cubic perovskite YAlO₃ by WC => calculated direct band gap 3.412 eV
In₄GaP₃As₂ in R3m by PET-MAD-S 1.6 (machine-learned potential) => Voigt–Reuss–Hill shear modulus 30.07 GPa, E_Hill 77.69 GPa, Poisson's ratio (Hill) 0.292, estimated Vickers hardness (empirical correlation) 4.541 GPa, longitudinal sound velocity vl (polycrystalline) 4.528 km/s, transverse elastic wave velocity in the polycrystal 2.455 km/s
ordered Hg₀.₅Mg₀.₅S in P4/mmm by PET-OMAD-S (machine-learned potential) => Voigt–Reuss–Hill shear modulus 33.65 GPa, E_Hill 88.07 GPa, second-order elastic constant C11 124.9 GPa, second-order elastic constant C12 52.89 GPa, second-order elastic constant C13 52.47 GPa, second-order elastic constant C33 125.3 GPa
MnPd2Ni in Pmm2 by LDA => net spin moment 1.00 μ_B/atom
tetragonal SrHfO3 in I4/mcm by HSE06@PBE => calculated E_gap 5.89 eV [experiment: SrHfO3 (cubic perovskite, Pm-3m): band gap 6.1 eV]
CdS, sheet by r2SCAN => valence band maximum below the vacuum level 5.41 eV
lead zirconium indium nitride (Pb₃Zr₃In₂N₂) in P-4m2 by PET-MAD-S 1.6 (machine-learned potential) => formation enthalpy -0.34 eV atom⁻¹
niobium nickel silicide (NbNiSi) in P4₂/mmc by r2SCAN => average DOS within approximately ±0.4 eV of the Fermi level 0.838 states/eV per atom
AgCuZn₂ intermetallic in P4/mmm by PBE+D3 => average DOS within approximately ±0.2 eV of the Fermi level 0.253 states/eV per atom, average Fermi velocity 12.12 10⁵ m/s
Hg2Zn3S4Se in R3m by PBEsol => density 6.000 g/cm^3, mean nearest-neighbour (NN) spacing 2.397 Å, unit cell dimension a 3.961 Å, c lattice constant 49.15 Å, average distance from the Hg site to its 4 nearest neighbors 2.514 Å
strontium calcium titanium oxide (SrCaTi₂O₆) in I-42m, -1% uniaxial deformation along [110] by rigid-ion Morse (force field) => strain energy 0.694 meV/atom, longitudinal stress in uniaxial tension (+) or compression (−) -1.934 GPa
alpha-Ca₂SiO₄ in P-3m1 by PBEsol => calculated direct band gap 4.170 eV
Cu₄In₃Sn intermetallic in Pmm2 by PBEsol (remark: doubtful: it includes the strain energy of another functional's geometry) => formation enthalpy 0.02 eV atom⁻¹
potassium barium hydride (KBaH₃) in Pm-3m by PBEsol => density 2.997 g/cm^3, mean nearest-neighbour (NN) spacing 2.508 Å, unit cell dimension a 4.633 Å, average distance from the K site to its 6 nearest neighbors 2.316 Å
CoNiGeSi in P2₁, +2.4% uniaxial deformation along [100], cell otherwise fixed by PET-OMat-S (machine-learned potential) => strain energy 4.943 meV/atom, longitudinal stress in uniaxial tension (+) or compression (−) 5.258 GPa
tin tungsten oxide (SnWO₅) in Cc by r2SCAN => volume 12.0 Å³ per atom